DFT results

With r2SCAN+rVV10, we obtain for a (100)-oriented Nb2F5 surface [Im-3m] (remark: about 1.1 eV more on a face of like energy) a semi-local DFT electron affinity (EA) of 4.06 eV and a VBM depth below vacuum (semi-local functional) of 4.37 eV.

Calculations on La5PdSe4 [I4/mmm] with r2SCAN meta-GGA yield a magnetic moment per atom of 0.00 μB per atom.